Computed values

* ZnInGaO4 (R3m), Be on In's site: DD-RSH-CAM (remark: the carriers may be the host's own; a charge may not be stable; a further charge may be stable; this method missed its lab check) maximum stable charge state 3 e
* 3C-SiC (F-43m), Cu on Si's site: DD-RSH-CAM (remark: this method missed its lab check) maximum stable charge state 1 e, lowest stable charge state q -2 e
* 2H-WSe2 (P63/mmc), As on W's site: r²SCAN+rVV10 with HSE06 band edges (remark: a further charge may be stable; this method missed its lab check) maximum stable charge state 0.00 e, lowest stable charge state q -1 e
* zinc-blende InSb (F-43m), interstitial Ta: r²SCAN+rVV10 with HSE06 band edges (remark: a lower state may be missing; a further charge may be stable; this method missed its lab check) maximum stable charge state 2 e, lowest stable charge state q 1 e
* tetragonal HfO2 (No. 137), interstitial iron atom: HSE06 (remark: a lower state may be missing; a further charge may be stable; this method missed its lab check) maximum stable charge state 6 e, lowest stable charge state q 0.00 e
* 2H-MoTe2 (P63/mmc), interstitial Cl: r²SCAN+rVV10 with HSE06 band edges (remark: a lower state may be missing) maximum stable charge state 1 e, lowest stable charge state q -1 e
* alpha-GeTe (No. 160), gold-on-germanium substitution: HSE06 (remark: this method missed its lab check) maximum stable charge state 0.00 e, lowest stable charge state q -1 e
* monoclinic As2Se3 (No. 14), phosphorus-on-selenium substitution, 4e Wyckoff site, 2 As neighbours, mean distance 2.41 Å: DD-RSH-CAM (remark: a further charge may be stable; this method missed its lab check) maximum stable charge state 1 e, lowest stable charge state q -1 e